Computed values

Calculations on Lu3Ni8Al intermetallic (P6_3/mmc) (r2SCAN structure) with r2SCAN + Boltzmann transport with a constant mean free path (remark: this method missed its lab check; the bands' parts of the mean Hall coefficient nearly cancel, so unequal scattering could change even its sign) yield an apparent carrier density from the size of the mean Hall coefficient at 295 K of 1.76 ×10²² cm⁻³ and a Hall mobility at 295 K per nm of mean free path of 1.90 cm²/(V s).
With r2SCAN + Boltzmann transport with a constant mean free path, we obtain for Ca (Im-3m) (r2SCAN structure) (remark: this method missed its lab check; the lattice has imaginary phonons at 295 K in one or more functionals; the bands' parts of the mean Hall coefficient nearly cancel, so unequal scattering could change even its sign) an apparent carrier density from the size of the mean Hall coefficient at 295 K of 4.80 ×10²² cm⁻³ and a Hall mobility at 295 K per nm of mean free path of 1.19 cm²/(V s).
With r2SCAN + Boltzmann transport with a constant mean free path, we obtain for HfGeTe (P4/nmm) (r2SCAN structure) (remark: this method missed its lab check; so anisotropic that a polycrystal's value can lie far from the mean) an apparent carrier density from the size of the mean Hall coefficient at 295 K of 0.717 ×10²² cm⁻³ and a Hall mobility at 295 K per nm of mean free path of 2.89 cm²/(V s).
With LAK + Boltzmann transport with a constant mean free path, we obtain for HfGa2-type TiAl2 (r2SCAN structure) (remark: the same calculation in r2SCAN missed its lab check; so anisotropic that a polycrystal's value can lie far from the mean) an apparent carrier density from the size of the mean Hall coefficient at 295 K of 4.12 ×10²² cm⁻³ and a Hall mobility at 295 K per nm of mean free path of 0.729 cm²/(V s).
Calculations on ScAg4 intermetallic (I4/m) (r2SCAN structure) with LAK + Boltzmann transport with a constant mean free path (remark: the same calculation in r2SCAN missed its lab check) yield an apparent carrier density from the size of the mean Hall coefficient at 295 K of 2.20 ×10²² cm⁻³ and a Hall mobility at 295 K per nm of mean free path of 1.74 cm²/(V s).
Calculations on V3CAs (Cmcm) (r2SCAN structure, axes a < c < b) with r2SCAN + Boltzmann transport with a constant mean free path (remark: this method missed its lab check) yield an apparent carrier density from the size of the mean Hall coefficient at 295 K of 4.23 ×10²² cm⁻³ and a Hall mobility at 295 K per nm of mean free path of 1.18 cm²/(V s).
Calculations on LaRhAs (lanthanum rhodium arsenide) (I4_1md) (r2SCAN structure) with PBEsol + Boltzmann transport with a constant mean free path (remark: the same calculation in r2SCAN missed its lab check) yield an apparent carrier density from the size of the mean Hall coefficient at 295 K of 2.23 ×10²² cm⁻³ and a Hall mobility at 295 K per nm of mean free path of 1.28 cm²/(V s).
Calculations on Li2AuSn2 intermetallic (I4_1/amd) (r2SCAN structure) with r2SCAN + Boltzmann transport with a constant mean free path (remark: this method missed its lab check) yield an apparent carrier density from the size of the mean Hall coefficient at 295 K of 1.03 ×10²² cm⁻³ and a Hall mobility at 295 K per nm of mean free path of 3.21 cm²/(V s).
With LAK + Boltzmann transport with a constant mean free path, we obtain for Ca2Pd3Ge (R-3m) (r2SCAN structure) (remark: the same calculation in r2SCAN missed its lab check) an apparent carrier density from the size of the mean Hall coefficient at 295 K of 4.29 ×10²² cm⁻³ and a Hall mobility at 295 K per nm of mean free path of 0.582 cm²/(V s).
Calculations on low-temperature LaIr2Si2 (r2SCAN structure) with HSE06 + Boltzmann transport with a constant mean free path (remark: the same calculation in r2SCAN missed its lab check; so anisotropic that a polycrystal's value can lie far from the mean) yield an apparent carrier density from the size of the mean Hall coefficient at 295 K of 2.04 ×10²² cm⁻³ and a Hall mobility at 295 K per nm of mean free path of 1.63 cm²/(V s).
With PBEsol + Boltzmann transport with a constant mean free path, we obtain for LiCa2Ge3 (lithium calcium germanide) (Pnnm) (r2SCAN structure, axes c < a < b) (remark: the same calculation in r2SCAN missed its lab check; so anisotropic that a polycrystal's value can lie far from the mean; numerically unsure, as it hardly conducts in one direction) an apparent carrier density from the size of the mean Hall coefficient at 295 K of 0.790 ×10²² cm⁻³.
With HSE06 + Boltzmann transport with a constant mean free path, we obtain for CsCl-type MgRh (Pm-3m) (r2SCAN structure) (remark: the same calculation in r2SCAN missed its lab check) an apparent carrier density from the size of the mean Hall coefficient at 295 K of 6.50 ×10²² cm⁻³ and a Hall mobility at 295 K per nm of mean free path of 1.22 cm²/(V s).
Calculations on K3Au5Tl (Imma) (r2SCAN structure, axes a < c < b) with r2SCAN + Boltzmann transport with a constant mean free path (remark: this method missed its lab check) yield an apparent carrier density from the size of the mean Hall coefficient at 295 K of 0.667 ×10²² cm⁻³ and a Hall mobility at 295 K per nm of mean free path of 2.39 cm²/(V s).
With r2SCAN with spin–orbit coupling + Boltzmann transport with a constant mean free path, we obtain for Ta2Co (I4/mcm) (r2SCAN structure) (remark: the same calculation in r2SCAN missed its lab check) an apparent carrier density from the size of the mean Hall coefficient at 295 K of 8.05 ×10²² cm⁻³ and a Hall mobility at 295 K per nm of mean free path of 0.581 cm²/(V s).
Calculations on β-ZrSi (r2SCAN structure, axes c < a < b) with r2SCAN with spin–orbit coupling + Boltzmann transport with a constant mean free path (remark: the same calculation in r2SCAN missed its lab check) yield an apparent carrier density from the size of the mean Hall coefficient at 295 K of 0.606 ×10²² cm⁻³ and a Hall mobility at 295 K per nm of mean free path of 4.34 cm²/(V s).
Calculations on CaBe2Ge2-type SrPd2Sb2 (r2SCAN structure) with r2SCAN with spin–orbit coupling + Boltzmann transport with a constant mean free path (remark: the same calculation in r2SCAN missed its lab check; so anisotropic that a polycrystal's value can lie far from the mean) yield an apparent carrier density from the size of the mean Hall coefficient at 295 K of 12.7 ×10²² cm⁻³ and a Hall mobility at 295 K per nm of mean free path of 0.249 cm²/(V s).